{"compound": "bare (100)-oriented TiC surface", "system": "ordered monolayer of the amine C8H19N (R-NH2 → RNH2*, R = octyl), 5.36 molecules per square nanometre, with 1 in the computational cell", "method": "optB88-vdW on rev-vdW-DF2 geometries", "remark": "not checked against measurements", "average reaction energy per adsorbate (uncoated surface and gas as reference, negative = favourable) [eV]": -1.69}
{"compound": "pristine Co(0001)", "system": "ordered monolayer of the alcohol C18H38O (R-OH → RO* + ½ H2, R = octadecyl), 4.76 molecules per square nanometre, with 1 in the computational cell", "method": "r2SCAN+rVV10 on rev-vdW-DF2 geometries", "remark": "not checked against measurements", "average reaction energy per adsorbate (uncoated surface and gas as reference, negative = favourable) [eV]": -2.46, "substrate workfunction (WF) before SAM deposition [eV]": 5.12}
{"compound": "pristine Ta(110)", "system": "ordered monolayer of the thiol C11H25NS (R-SH → RS* + ½ H2, R = 11-aminoundecyl), 3.72 molecules per square nanometre, with 2 in the computational cell", "method": "BEEF-vdW on rev-vdW-DF2 geometries", "remark": "not checked against measurements", "average reaction energy per adsorbate (uncoated surface and gas as reference, negative = favourable) [eV]": -3.31, "substrate workfunction (WF) before SAM deposition [eV]": 5.01}
{"compound": "pristine Ir(111)", "system": "ordered monolayer of the phosphonic acid C6H6F9O3P (R-PO(OH)2 → RPO3H* + ½ H2, R = 1H,1H,2H,2H-perfluorohexyl), 2.24 molecules per square nanometre, with 1 in the computational cell", "method": "rev-vdW-DF2", "remark": "not checked against measurements; a thicker slab probably binds a little more strongly", "average reaction energy per adsorbate (uncoated surface and gas as reference, negative = favourable) [eV]": -1.41, "area-normalised energy of reaction between the uncoated substrate and the vapour (negative when exothermic) [eV/nm²]": -3.2}
{"compound": "bare Ti(0001)", "system": "ordered monolayer of the thiol C18H38S (R-SH → RS* + ½ H2, R = octadecyl), 5.39 molecules per nm², 2 per cell", "method": "optB88-vdW on rev-vdW-DF2 geometries", "remark": "not checked against measurements; r2SCAN+rVV10's magnetism here may be an artefact; without spin, though the layer may be magnetic", "average reaction energy per adsorbate (uncoated surface and gas as reference, negative = favourable) [eV]": -4.89}
{"compound": "clean rutile TiO2(110) slab", "system": "ordered monolayer of the sulfonic acid C6H6O3S (R-SO3H → RSO3* + H*, R = phenyl, H* on a surface anion), 3.49 molecules per square nanometre, with 2 in the computational cell", "method": "BEEF-vdW on rev-vdW-DF2 geometries", "remark": "not checked against measurements; sensitive to the slab's thickness", "average reaction energy per adsorbate (uncoated surface and gas as reference, negative = favourable) [eV]": -1.61}
{"compound": "uncoated wurtzite-phase ZnO (10-10)", "system": "ordered monolayer of the sulfonic acid C4H10O3S (R-SO3H → RSO3* + H*, R = butyl, H* on a surface anion), 2.98 molecules per square nanometre, with 1 in the computational cell", "method": "r2SCAN+rVV10 on rev-vdW-DF2 geometries", "remark": "not checked against measurements", "average reaction energy per adsorbate (uncoated surface and gas as reference, negative = favourable) [eV]": -3.34}
{"compound": "pristine Ni(111)", "system": "ordered monolayer of the thiol C12H10S (R-SH → RS* + ½ H2, R = biphenyl-4-yl), 4.81 molecules per square nanometre, with 2 in the computational cell", "method": "BEEF-vdW on rev-vdW-DF2 geometries", "remark": "not checked against measurements", "average reaction energy per adsorbate (uncoated surface and gas as reference, negative = favourable) [eV]": -1.52, "substrate workfunction (WF) before SAM deposition [eV]": 5.27}
{"compound": "H-capped Si(110) (every first-layer Si bearing a single H)", "system": "ordered monolayer of the alkyne C6H10 (Si-H* + R-C≡CH → Si-CH=CHR*, R = butyl), 3.19 molecules per square nanometre, with 2 in the computational cell", "method": "rev-vdW-DF2", "remark": "not checked against measurements", "average reaction energy per adsorbate (uncoated surface and gas as reference, negative = favourable) [eV]": -2.31, "area-normalised energy of reaction between the uncoated substrate and the vapour (negative when exothermic) [eV/nm²]": -7.4}
{"compound": "bare (100)-oriented TiN surface", "system": "ordered monolayer of the alcohol C18H38O (R-OH → RO* + ½ H2, R = octadecyl), 3.2 molecules per square nanometre, with 2 in the computational cell", "method": "BEEF-vdW on rev-vdW-DF2 geometries", "remark": "not checked against measurements", "average reaction energy per adsorbate (uncoated surface and gas as reference, negative = favourable) [eV]": -2.31, "substrate workfunction (WF) before SAM deposition [eV]": 3.14}
{"compound": "bare monoclinic ZrO2(-111)", "system": "ordered monolayer of the thiol C11H22S (R-SH → RS* + H*, R = undec-10-enyl, H* on a surface anion), 4.51 molecules per nm², 2 per cell", "method": "BEEF-vdW on rev-vdW-DF2 geometries", "remark": "not checked against measurements; protons moved, so the layer isn't quite the equation's product", "average reaction energy per adsorbate (uncoated surface and gas as reference, negative = favourable) [eV]": -1.15}
{"compound": "uncoated beta-Mo2N(001)", "system": "ordered monolayer of the phosphonic acid C6H7O3P (R-PO(OH)2 → RPO3H* + ½ H2, R = phenyl), 3.69 molecules per square nanometre, with 2 in the computational cell", "method": "BEEF-vdW on rev-vdW-DF2 geometries", "remark": "not checked against measurements; r2SCAN+rVV10's magnetism here may be an artefact; the uncoated surface has a lower, rebuilt form; protons moved, so the layer isn't quite the equation's product", "average reaction energy per adsorbate (uncoated surface and gas as reference, negative = favourable) [eV]": -3.04}